Simulation summary

Crystal, Space group, System, Functional, Remark, Result
the reaction CH4* → CH3* + H* on Ni/Si-terminated NiSi(111) precovered with 5.2 CH3 per nm², -, 1.16 nm² cell, harmonic transition-state theory on optB88-vdW//rev-vdW-DF2, the same calculation in rev-vdW-DF2 missed its lab check on clean surfaces' barriers, "lg(k_fwd/s⁻¹) at 200 °C -7.0; lg(k_fwd/s⁻¹) at 300 °C -4.0; lg(k_fwd/s⁻¹) at 400 °C -1.8; log10(k_rev/s⁻¹) at 300 °C, per site at unit coverages 7.0; decadic logarithm of the reactive sticking coefficient at 300 °C in the absence of blocking by the layer -15.1"
cyclo-CCHCHCH(O)CHCH adsorbed on Ir(100), -, -, rev-vdW-DF2, this method missed its lab check, "formation energy relative to H2O(g), CH4(g) and H2(g) 5.30 eV"
CH3OH* → CH3* + OH* on the Ru(10-15) surface with 1.8 (Cp) nm⁻² preadsorbed, -, cell cross-section 1.69 nm^2, optB88-vdW//rev-vdW-DF2, the same calculation in rev-vdW-DF2 missed its lab check on clean surfaces' barriers; the clean surface was searched harder than the layer; the clean surface's cell may differ in width, ΔETS relative to the clean surface (gas-phase reference for both) 0.37 eV
magnesium oxide, No. 225, "vacancy–boron complex (VMg–BMg), charge 0, spin 1/2, about Cs symmetry, nucleus: O with 6 Mg at 2.08 to 2.14 Å, 2.95 Å from the atom with the most spin, mean of 2 alike", HSE06, "HSE06, which gave the structure, may spread the hole too far", net p-electron spin within the atom's projector augmented-wave sphere 0.028 electrons
the reaction Mo((CH3)3CN)2(N(CH3)2)2* → Mo(CH3C(CH2)(CH3)N)((CH3)3CN)(N(CH3)2)2* + H* on Si-terminated tetragonal MoSi2(112) precovered with 2.4 N(CH3)2 per nm², -, 1.65 nm² cell, optB88-vdW//rev-vdW-DF2, "the same calculation in rev-vdW-DF2 missed its lab check on clean surfaces' barriers; the layer rearranges into a higher form than its reference, and a lower one may exist; the clean surface was searched harder than the layer; it binds differently on the clean surface", ΔETS relative to the clean surface (gas-phase reference for both) 0.64 eV
wurtzite GaN, P63mc, "As on N's site next to F on N's site, charge +1, spin 1/2, about C1 symmetry, nucleus: N with 4 Ga at 1.92 to 1.96 Å, 3.37 Å from the atom with the most spin, mean of 2 alike", r²SCAN on HSE06 geometries, this charge is never the stable one, N↑ − N↓ in the atom's Voronoi cell 0.066 electrons
hexagonal lanthanum oxide, -, "iron atom occupying a lanthanum lattice site (FeLa), spin magnetic moments of 7 and 6 μB in charge states +2 and +1, respectively", r2SCAN, the spin is unsure; such values missed their lab check, "reorganisation energy λ for q = +1, starting at the q = +2 equilibrium geometry 0.85 eV"
Ga dangling bond with three N back-bonds and added NH2 near the SiO2 interface on the polar faces of GaN, -, "SiO2/GaN interface 1, gallium-polar (0001) orientation of the GaN, 0.6 Å into the GaN", r2SCAN, one site in one model; shallow levels aren't counted; a lower structure may be missing; the passivant also bonds to other atoms; its depth differs with its charge, energetically favoured charge state with EF at the top of the GaN valence band 2 e; equilibrium charge state with EF at the conduction band edge of GaN 0.00 e
molybdenite (molybdenum disulfide), No. 194, "sulfur vacancy (VS), spin magnetic moments of 0 and 1 μB in charge states 0 and -1, respectively", HSE06, "may be a broken-symmetry spin state; from an extrapolated curve; such barriers missed their lab check, and real ones can be far lower", "classical electron trapping barrier from configuration-coordinate potential energy curves, defect charge 0 before capture 0.76 eV; classical hole-capture energy barrier from the crossing of the configuration-coordinate curves, initial charge -1 1.57 eV"
"missing O atom with S added, near the boundary of amorphous HfO2 on amorphous SiO2", -, "a-HfO2 side of interface 1, d = 1.2 Å", r2SCAN, one site in one model; a metastable level in HSE06; includes a wider rearrangement of the stack; the same calculation in HSE06 missed its lab check, thermodynamic charge-state transition energy (+3/+2) measured from the valence band top of amorphous HfO2 0.61 eV
a-SiO2 with 4.1 F atoms/nm², -, "etch step (*O)SiF3 + NF3(g) → *ONF2 + SiF4(g) (NF3 breaking the last Si-O back bond; once the site has reacted with 2 HF), scission of the 1.60 Å bond at the Si with starting bonds Si-F 1.56, 1.57, 1.57 Å and Si-O 1.60 Å, in-plane cell area 1.45 nm²", rev-vdW-DF2//r²SCAN+rVV10, "not checked against measurements; one patch of a glass that a learned potential made; one site of one small amorphous model; the surface is metastable, as it has a lower form", E_ads of the reactant (negative if bound) -0.15 eV; ΣE(isolated products) − ΣE(isolated reactants) -0.41 eV
(0001) surface of LaF3, -, "ligand transfer F* + Al(CH3)3 → CH3* + AlF(CH3)2, which hands CH3 to a top La atom (originally bonded to 9 F; already with 2 CH3 in place of as many F), 1.33 nm^2 surface supercell", HSE06-D3(BJ)//r²SCAN+rVV10, not checked against measurements; the ligand ends on another atom, "energy change of reaction, separated reactants to products after desorption 0.83 eV; product desorption energy 1.22 eV"